Computed values

Compound	Space group	Case	Theory	Remark	Result
MoAs2	C2/m	+2.25% shear strain between [001] and [010]	DFT-r2SCAN	-	frequency of the lowest Γ-point optical mode (negative values denote imaginary frequencies) 141.9 cm⁻¹
orthorhombic Y2AuGe	Amm2	keeping the Y2PdGe lattice	DFT-PBEsol	without LO-TO splitting	highest optical phonon frequency at Γ 207 cm⁻¹
B2 IrAl	Pm-3m	biaxial ε∥ = +2.25%, (110) plane	DFT-HSE06	-	theoretical energy gap 0.00 eV
tetragonal CaRuO4	I4_1/a	-	PBEsol+DMFT	-	maximum PM-phase persistent d-shell moment 1.245 Bohr magnetons; max. d-shell μ_inst 1.936 Bohr magnetons